compound; symmetry; system; functional; local magnetic moment on Ta in the most stable configuration [μB]; relaxation volume in the lowest-energy state [Å^3]; shortest Ta-Si distance in the lowest-energy state [Å]; shortest Ta-Mo distance in the lowest-energy state [Å]
MoSi2; I4/mmm, tetragonal; Ta_i diffusion; r2SCAN; 0.0; 30.3; 2.50; 3.22